First-principles data

## tetragonal La2RhPt3Si4 in P-4m2, tetragonal, substitutional Ni impurity at the Si site (site 3 of 3), 12.5% Ni
DFT (r2SCAN) results
remark: doubtful: the average over energy may be far from the value at the Fermi level itself, and can even change the other way
DOS near E_F (about ±0.4 eV): 0.514 states/eV per atom

## Ta2Te3, atomically thin sheet
MS-PBEl results
remark: doubtful
DOS near E_F (about ±0.4 eV): 0.389 states/eV per atom

## Hf3Ta4C7 in Cm, N substituting for C (site 6 of 7), 1 in 21
rMS-RPBEl results
DOS near E_F (about ±0.4 eV): 0.262 states/eV per atom

## tetragonal Pd9GaSn2 in P4/mmm, tetragonal, substitutional Zn impurity at the Pd site (site 4 of 4), 11.1% Zn
HISS results
DOS near E_F (about ±0.4 eV): 0.213 states/eV per atom

## cubic Ta2CrFe in Pm-3m, cubic
DFT (r2SCAN) results
DOS near E_F (about ±0.4 eV): 0.680 states/eV per atom

## orthorhombic RuNi3Si8 in Fmmm, orthorhombic, neutral Ni self-interstitial, 24-atom cell
DFT (r2SCAN) results
DOS near E_F (about ±0.4 eV): 0.213 states/eV per atom

## orthorhombic La2Pt4Al3Si in C222, orthorhombic, substitutional Ga impurity at the Pt site (site 3 of 3), 1 in 12
DFT-PBEsol results
DOS near E_F (about ±0.4 eV): 0.570 states/eV per atom

## tetragonal TiCuAl in I4mm, tetragonal, substitutional Ag impurity at the Cu site, 1 in 9
DFT-PBEsol results
DOS near E_F (about ±0.4 eV): 0.701 states/eV per atom

## Ti4AlSiC2 in P-6m2, Ta substituting for Ti (site 1 of 2), 1 in 16
r2SCAN+D3(BJ) results
DOS near E_F (about ±0.4 eV): 0.370 states/eV per atom

## rhombohedral Ca4PdAu2Ag in R-3m, rhombohedral
v2-sregTM results
DOS near E_F (about ±0.4 eV): 0.545 states/eV per atom

## orthorhombic V12CuGe3 in Pmmm, orthorhombic, neutral vacancy on the vanadium sublattice (site 3 of 5), 32-atom cell
GAM results
DOS near E_F (about ±0.4 eV): 1.252 states/eV per atom

## Mn4CrO8 in C2/m, neutral Mn interstitial, 26-atom cell
OFR2 results
remark: not the ground state
DOS near E_F (about ±0.4 eV): 0.379 states/eV per atom
electron spin polarization in an energy window around E_F: -10.19 %
net μ_spin per cell: 40.26 Bohr magnetons
maximum spin magnetic moment on a single atom: 4.268 Bohr magnetons

## tetragonal SrRuSi3 in I4mm, tetragonal, neutral Si-on-Ru antisite defect, 25-atom cell
r2SCAN+SOC results
DOS near E_F (about ±0.4 eV): 0.375 states/eV per atom

## monoclinic HfTiMo2N2 in Pm, monoclinic, neutral vacancy on the Mo sublattice (site 1 of 2), 24-atom cell
hybrid DFT (HSE06) results
remark: doubtful: the average over energy may be far from the value at the Fermi level itself, and can even change the other way
DOS near E_F (about ±0.4 eV): 0.320 states/eV per atom

## monoclinic Ti3In2Se6 in C2/m, monoclinic, substitutional W impurity at the Ti site (site 2 of 2), 1 in 9
DFT (r2SCAN) results
DOS near E_F (about ±0.4 eV): 0.446 states/eV per atom

## tetragonal Sr4Bi2Sb in I-42d, tetragonal, neutral vacancy on the Bi sublattice, 28-atom cell
DFT-PBEsol results
DOS near E_F (about ±0.4 eV): 0.443 states/eV per atom